Simulation summary

HSE06 on r²SCAN geometries gives an O atom (bonded to 1 In and 3 Zn; 3.39 Å from the defect) at interstitial H (charge -1; as H on metal; nearest metals Zn at 1.6 Å, Zn at 1.7 Å, Zn at 2.4 Å, Zn at 2.5 Å and In at 3.1 Å) in amorphous In-Zn mixed oxide with a molar In-to-Zn ratio of 1:5 (remark: such values missed their lab check; a learned potential made the glass; usually not the lowest form at this charge; the sign means little, as η is near 1) an oxygen-17 quadrupolar coupling C_Q of -1.71 MHz.

HSE06 on r²SCAN geometries gives an O atom (bonded to 4 Zn; 2.56 Å from the defect) at interstitial H (charge -1; as H on metal; nearest metals Zn at 1.6 Å, In at 2.2 Å, Zn at 2.4 Å, Zn at 3.1 Å and In at 3.3 Å) in amorphous In-Zn mixed oxide with a molar In-to-Zn ratio of 1:2 (remark: such values missed their lab check; a learned potential made the glass; usually not the lowest form at this charge) an oxygen-17 quadrupolar coupling C_Q of -2.07 MHz.

HSE06 on r²SCAN geometries predicts that an O atom (bonded to 2 Ga and 1 Zn; 2.91 Å from the defect) at interstitial H (charge -1; as H on metal; nearest metals Zn at 1.7 Å, Zn at 1.7 Å, Zn at 3.2 Å, Ga at 3.3 Å and Ga at 3.3 Å) in amorphous Ga-Zn mixed oxide with a molar Ga-to-Zn ratio of 1:1 (remark: such values missed their lab check; a learned potential made the glass; usually not the lowest form at this charge) has an oxygen-17 quadrupolar coupling C_Q of 6.33 MHz.

HSE06 on r²SCAN geometries predicts that an O atom (bonded to 3 In and 1 Zn; 2.82 Å from the defect) at an O vacancy with one H 2.7 Å away (charge -1; as H on metal; the missing O was bonded to 4 In; the metals nearest to the vacant site are In at 1.9 Å, In at 2.3 Å, In at 2.6 Å, In at 2.7 Å and In at 2.8 Å) in amorphous InGaZnO_x (In/Ga/Zn molar ratio 3/1/1) (remark: such values missed their lab check; a learned potential made the glass; it may ionize in a larger cell; metals trap two of the electrons, and in HSE06 such forms are almost never as stable as charge +1) has an oxygen-17 quadrupolar coupling C_Q of -1.35 MHz.

DFT-r2SCAN gives an O atom (bonded to 2 Ga and 1 Zn; 2.63 Å from the defect) at an O vacancy holding two H (charge 0; as two H on metals; the missing O was bonded to 2 Ga and 1 Zn; nearest metals Ga at 1.7 Å, Zn at 2.6 Å, Ga at 2.6 Å, Ga at 3.1 Å and Ga at 3.1 Å) in amorphous InGaZnO_x (In/Ga/Zn molar ratio 1/2/1) (remark: such values missed their lab check; a learned potential made the glass; includes a lasting rearrangement of the glass) an oxygen-17 quadrupolar coupling C_Q of 5.65 MHz and a ηQ of 0.35.

LAK on r²SCAN geometries predicts that an O atom (bonded to 2 In and 1 Ga; 3.78 Å from the defect) at interstitial H (charge +1; as a hydroxyl; nearest metals Ga at 2.4 Å, Ga at 2.5 Å, In at 2.7 Å, Ga at 2.9 Å and Ga at 3.0 Å) in amorphous InGaZnO_x (In/Ga/Zn molar ratio 2/3/1) (remark: such values missed their lab check; a learned potential made the glass) has an oxygen-17 quadrupolar coupling C_Q of 5.78 MHz.

r²SCAN with semicore states gives an O atom (bonded to 4 In at 2.14 to 2.29 Å) in amorphous InGaZnO_x (In/Ga/Zn molar ratio 5/1/3) (defect-free, quenched sample 5) (remark: such values missed their lab check; a learned potential made the glass; the sign means little, as η is near 1) an oxygen-17 quadrupolar coupling C_Q of 3.77 MHz.

HSE06 on r²SCAN geometries predicts that an O atom (bonded to 2 In, 1 Ga and 2 Zn; to 1 In, 1 Ga and 2 Zn without the defect; 2.61 Å from the defect) at interstitial H (charge +1; as a hydroxyl; nearest metals Zn at 2.4 Å, Ga at 2.5 Å, In at 2.7 Å, In at 2.7 Å and In at 3.0 Å) in amorphous InGaZnO_x (In/Ga/Zn molar ratio 5/1/6) (remark: such values missed their lab check; a learned potential made the glass; includes a lasting rearrangement of the glass) has an oxygen-17 quadrupolar coupling C_Q of -2.33 MHz.

LAK on r²SCAN geometries gives an O atom (bonded to 1 In and 2 Ga at 1.84 to 2.13 Å) in amorphous In-Ga mixed oxide with a molar In-to-Ga ratio of 1:2 (defect-free, quenched sample 6) (remark: such values missed their lab check; a learned potential made the glass) an oxygen-17 quadrupolar coupling C_Q of 4.90 MHz.

HSE06 on r²SCAN geometries gives an O atom (bonded to 3 Ga; 2.58 Å from the defect) at interstitial H (charge -1; as H on metal; nearest metals Ga at 1.6 Å, Ga at 1.7 Å, Ga at 2.7 Å, Ga at 3.1 Å and Ga at 3.1 Å) in amorphous In-Ga mixed oxide with a molar In-to-Ga ratio of 1:5 (remark: such values missed their lab check; a learned potential made the glass; usually not the lowest form at this charge) an oxygen-17 quadrupolar coupling C_Q of 4.32 MHz.

LAK on r²SCAN geometries gives an O atom (bonded to 2 In, 1 Ga and 1 Zn; 3.11 Å from the defect) at interstitial H (charge +1; as a hydroxyl; nearest metals Ga at 2.7 Å, Ga at 2.7 Å, In at 2.8 Å, In at 2.8 Å and In at 3.0 Å) in amorphous InGaZnO_x (In/Ga/Zn molar ratio 4/1/1) (remark: such values missed their lab check; a learned potential made the glass) an oxygen-17 quadrupolar coupling C_Q of 2.24 MHz.

DFT-r2SCAN predicts that an O atom (bonded to 4 Zn; 3.70 Å from the defect) at interstitial H (charge +1; as a hydroxyl; nearest metals Zn at 2.2 Å, Zn at 2.3 Å, Zn at 2.5 Å, Zn at 2.7 Å and Zn at 2.7 Å) in amorphous In-Zn mixed oxide with a molar In-to-Zn ratio of 1:3 (remark: such values missed their lab check; a learned potential made the glass) has an oxygen-17 quadrupolar coupling C_Q of -2.12 MHz and a ηQ of 0.15.